DFT results

Crystal	Space group	System	Theory	Remark	Result
Ru(CH3C(CH2)CC(CH2)CH3) adsorbate on the Ru(10-11) slab	-	-	rev-vdW-DF2	this method missed its lab check	energy of formation from Ru(s), CH4(g) and H2(g) 5.06 eV
Ta(CH3O)3(NH2) adsorbed on the nitrogen-terminated (10-11) face of epsilon-phase TaN	-	-	rev-vdW-DF2	-	shortest Ta-N distance (adsorbate Ta, surface N) 2.19 angstrom; nearest-neighbor distance from adsorbate Ta to surface Ta 2.78 angstrom; shortest O-Ta distance (adsorbate O, surface Ta) 2.09 angstrom; shortest N-Ta distance (adsorbate N, surface Ta) 2.19 angstrom; maximum Ta–O bond distance in the adsorbate 2.18 angstrom; maximum C–O bond distance in the adsorbate 1.44 angstrom
C11b MoSi2(110) / about 5 Å of melt-quenched TaN / C11b MoSi2(110) junction	-	lowest total energy among 3 small samples, stack order bottom → top, close-packed rows aligned parallel	r2SCAN + Landauer transport	this method missed its lab check on sharp joins of pure metals; a learned potential made the glass; sensitive to the cell, as the crystal has few channels	area-specific resistance 25.2 fΩ m²; average reflection probability R 74.2 %; Landauer conductance per unit area 0.02946 ×10¹⁵ S/m²
one H2 molecule on free-standing graphene with a six-atom hole (one ring)	-	-	RPBE-D3(0) on r2SCAN+rVV10 geometries	r2SCAN+rVV10 missed its lab check on the few such cases measured; one such state, which may not be the lowest	energy relative to the free gas (dissociated and chemisorbed) -5.19 eV
the reaction CH2N* → HCN* + H* on Al-terminated θ-CuAl2(001)	-	-	RPBE//rev-vdW-DF2	the surface itself rearranges	reaction barrier measured from the adsorbed reactant 1.33 eV
single Ru adatom at a densely packed step edge of Ta(110)	-	-	r2SCAN+rVV10	this method missed its lab check on barriers; the slab's magnetism may be an artefact	migration barrier along the step bottom, by hopping 0.545 eV
AlN(10-10) with all Al on-top sites singly occupied by NH2 and all N on-top sites by H	-	band of the antisymmetric C-H stretch of CH3 bonded to N (the higher in wavenumber of 2 such; 3 modes per cell) at the reacting site after the step N-H* + Hf(NMe2)4 → N-Hf(NMe2)3* + HNMe2, simulation cell of 0.9 nm²	r2SCAN+rVV10	noisy force constants; the product may have lower forms	Cartesian force constant of the bonded pair projected onto the bond axis 28.4 eV/Å²
3R-stacked bilayer MoS2 (AbA BcB)	-	ε_xx = ε_yy = -1%, atomic planes listed from the bottom, A/B/C for anions and a/b/c for cations	rev-vdW-DF2	not checked against measurements	computed bandgap 1.3 eV
low-density amorphous InGaZnO4 (5.53 g/cm³)	-	In atom (neighbours O at 1.97, 2.01, 2.07 and 2.20 Å; nearest metal Ga at 2.75 Å; 3.32 Å from the defect) at an O vacancy (charge +2; the missing O was bonded to 2 In and 1 Zn; nearest metals Zn at 2.8 Å, In at 2.9 Å, Zn at 3.2 Å, In at 3.3 Å and Ga at 3.6 Å)	r2SCAN ΔSCF	not checked against measurements; a learned potential made the glass; without the cell's charged background, about 0.2 eV higher per unit of positive charge	core-electron binding energy shift ΔCEBE of In 3d from the In mean in the defect-free film 0.20 eV
Al3Sc	Pm-3m	Cl trapped at a vacancy of Sc, Cl next to 12 Al	r2SCAN	-	lowest of the three local vibrational mode energies of Cl (host atoms fixed) 18 meV; Cl LVM energy (middle of 3 modes, fixed host) 18 meV; ħω_max of the three Cl modes (fixed host) 18 meV
amorphous 1:3:6 indium-gallium-zinc oxide	-	O atom (bonded to 1 Ga and 3 Zn; 2.88 Å from the defect) at an O vacancy holding one H (charge +1; as H on metal; the missing O was bonded to 1 Ga and 2 Zn; nearest metals Ga at 1.8 Å, Zn at 1.9 Å, Zn at 2.3 Å, Zn at 2.6 Å and Ga at 3.3 Å)	r2SCAN	not checked against measurements; a learned potential made the glass; without the cell's charged background, about 0.2 eV higher per unit of positive charge; with the core hole its sign may differ	O 1s binding energy shift in the initial-state approximation, relative to the O mean in the pristine film 0.13 eV; change in the atom's initial-state O 1s binding energy on introducing the defect 0.08 eV
antipolar orthorhombic (Pbca) Hf0.5Zr0.5O2 with La on 6.25% of the cation sites and compensating vacancies on 1.56% of the O sites	-	clamped to the polar phase's (111) plane at 0% biaxial strain, in its own lowest orientation, one quasi-random Hf15Zr15La2O63 cell	r2SCAN+rVV10	-	mean q_B(La) 2.14 e; mean q_B(Hf) 2.73 e; mean q_B(Zr) 2.68 e; mean q_B(O) -1.36 e